Calculated properties

DFT-r2SCAN run on cubic Y3Co4Al4 (I-43m) finished: Y 4d projected DOS at the Fermi level (states/eV per Y atom) = 0.70, Co 3d projected DOS at the Fermi level (states/eV per Co atom) = 0.85, Al 3p projected DOS at the Fermi level (states/eV per Al atom) = 0.37
DFT-r2SCAN run on tetragonal ScMg3Cu4 (P4/mmm) finished: density of states at the Fermi level = 0.44 per eV per atom